{"formula": "BaMgS₂O₈", "sg": "R3̄", "case": "vanadium-for-S substitution, with 25% vanadium", "xc": "r²SCAN+D3(BJ)", "total spin magnetic moment of the cell [μ_B]": 1, "max. atomic spin moment m_s [μ_B]": 0.306}
{"formula": "Cd₅ZnSTe₅", "sg": "Pmm2", "case": "neutral missing Cd atom (site 2 of 5), cell size N_atoms = 24", "xc": "HISS", "remark": "doubtful", "total spin magnetic moment of the cell [μ_B]": 0.250, "max. atomic spin moment m_s [μ_B]": 0.121}
{"formula": "HoBi2O4Cl", "sg": "P4/mmm", "case": "Ca substituting for Ho, 1 in 4", "xc": "r²SCAN", "remark": "doubtful: the cell isn't fully relaxed", "total spin magnetic moment of the cell [μ_B]": 11.93, "max. atomic spin moment m_s [μ_B]": 4.023}
{"formula": "barium triselenide", "sg": "Cmcm", "case": "As-for-Se substitution (5-fold site), 1 of 24 replaced", "xc": "TM", "total spin magnetic moment of the cell [μ_B]": 1, "max. atomic spin moment m_s [μ_B]": 0.266}
{"formula": "scheelite-type scandium orthovanadate", "sg": "I4₁/a", "case": "Cr-for-vanadium substitution, 1 of 4 replaced", "xc": "r²SCAN+rVV10", "total spin magnetic moment of the cell [μ_B]": 1, "max. atomic spin moment m_s [μ_B]": 0.838}
{"formula": "FrNa₂AsS₄", "sg": "I4̄2m", "case": "P-for-S substitution, 1 of 16 replaced", "xc": "r²SCAN", "total spin magnetic moment of the cell [μ_B]": 1, "max. atomic spin moment m_s [μ_B]": 0.435}
{"formula": "CsCr₅S₈", "sg": "C2/m", "case": "neutral missing Cr atom (site 3 of 3), cell size N_atoms = 28", "xc": "r²SCANh", "remark": "not the ground state; doubtful: a reported test of magnetic order or of stability may not show what is said of it", "total spin magnetic moment of the cell [μ_B]": 24, "max. atomic spin moment m_s [μ_B]": 2.918}
{"formula": "strontium tin oxide", "sg": "P2₁/m", "case": "H-for-O substitution (site 2 of 3), 1 of 18 replaced", "xc": "MS-B86bl", "total spin magnetic moment of the cell [μ_B]": 1, "max. atomic spin moment m_s [μ_B]": 0.218}
{"formula": "Ba₄N₂FBr", "sg": "R3̄m", "case": "Ge-for-N substitution, 1 of 8 replaced", "xc": "PBEsol+D3(BJ)", "total spin magnetic moment of the cell [μ_B]": 1, "max. atomic spin moment m_s [μ_B]": 0.371}
{"formula": "Cs₂InCrI₆", "sg": "Fm3̄m", "case": "neutral missing Cs atom, cell size N_atoms = 40", "xc": "GGA-PBEsol", "remark": "not the ground state; doubtful: the moment doesn't fit the electron count, so bands are partly filled on this k-mesh", "total spin magnetic moment of the cell [μ_B]": 12.72, "max. atomic spin moment m_s [μ_B]": 3.112}
{"formula": "Sc3CoIn2", "sg": "P4/mmm", "case": "neutral Co vacancy, 24-atom cell", "xc": "r²SCAN", "remark": "doubtful", "total spin magnetic moment of the cell [μ_B]": 0.139}
{"formula": "RhCo₃", "sg": "P6₃/mmc", "case": "neutral C in an interstitial position, cell size N_atoms = 24", "xc": "BEEF-vdW", "remark": "doubtful", "total spin magnetic moment of the cell [μ_B]": 33.67}
{"formula": "MgAcReO₆", "sg": "P312", "case": "neutral native Re interstitial, cell size N_atoms = 27", "xc": "SCAN", "remark": "doubtful: the moment doesn't fit the electron count, so bands are partly filled on this k-mesh", "total spin magnetic moment of the cell [μ_B]": 1.148, "max. atomic spin moment m_s [μ_B]": 0.752}
{"formula": "β-tellurium(VI) oxide", "case": "P-for-Te substitution, 1 of 8 replaced", "xc": "r²SCAN+SOC", "total spin magnetic moment of the cell [μ_B]": 0.999, "max. atomic spin moment m_s [μ_B]": 0.145, "largest magnitude of the atomic orbital moment μ_L [μ_B]": 0.014}
{"formula": "CuPN₂", "sg": "I4̄2d", "case": "Nb-for-Cu substitution, 1 of 10 replaced", "xc": "DFT-LDA", "total spin magnetic moment of the cell [μ_B]": 3.925, "max. atomic spin moment m_s [μ_B]": 2.192}
{"formula": "KNa₂VO₄", "sg": "I4̄2m", "case": "Ba-for-Na substitution, 1 of 8 replaced", "xc": "GGA-PBEsol", "total spin magnetic moment of the cell [μ_B]": 1, "max. atomic spin moment m_s [μ_B]": 0.182}
{"formula": "magnesium diiodide", "sg": "P3m1", "case": "S-for-I substitution (site 3 of 6), 1 of 24 replaced", "xc": "SCAN+rVV10", "total spin magnetic moment of the cell [μ_B]": 1, "max. atomic spin moment m_s [μ_B]": 0.451}
{"formula": "NaZnSO4F", "sg": "C2/c", "case": "neutral Na vacancy, 32-atom cell", "xc": "DFT-LDA", "total spin magnetic moment of the cell [μ_B]": 0.995, "max. atomic spin moment m_s [μ_B]": 0.078}
{"formula": "TaMnPt₂", "sg": "P4/mmm", "case": "Nb-for-Ta substitution, 1 of 8 replaced", "xc": "r²SCAN+rVV10", "total spin magnetic moment of the cell [μ_B]": 15.78, "max. atomic spin moment m_s [μ_B]": 3.139}
{"formula": "ordered In₀.₇₅Ga₀.₂₅P", "sg": "Pm", "case": "Ru-for-Ga substitution, 1 of 4 replaced", "xc": "r²SCAN", "total spin magnetic moment of the cell [μ_B]": 0.926, "max. atomic spin moment m_s [μ_B]": 0.386}
{"formula": "B2 VRu", "sg": "Pm-3m", "case": "Lu substituting for V, 25% Lu", "xc": "DFT-LDA", "remark": "doubtful", "total spin magnetic moment of the cell [μ_B]": 0.000, "max. atomic spin moment m_s [μ_B]": 0.000}
{"formula": "BeAs₂", "sg": "P2₁/c", "case": "neutral missing As atom (site 3 of 4), cell size N_atoms = 48", "xc": "SCAN+rVV10", "total spin magnetic moment of the cell [μ_B]": 1, "max. atomic spin moment m_s [μ_B]": 0.250}
{"formula": "fergusonite YNbO4", "sg": "C2/c", "case": "Zn substituting for Nb, 1 in 4", "xc": "GGA-PBEsol", "total spin magnetic moment of the cell [μ_B]": 3, "max. atomic spin moment m_s [μ_B]": 0.628}
{"formula": "NaLiY2F8", "sg": "Cmcm", "case": "O substituting for F (next to 1 Na and 2 Y), 1 in 16", "xc": "r²SCAN", "total spin magnetic moment of the cell [μ_B]": 1, "max. atomic spin moment m_s [μ_B]": 0.843}